VOs (B₂) with the Os-richness parameter set to 1
functional: PBE (five facets)
percentage of {100} facets: 10.3 %
mean electron work function: 4.38 eV